First-principles data

Task: estimate the r2SCAN result for tetragonal Na4 O5 Os1 [No. 87].
Answer: calculated VBM–CBM gap 0.73 eV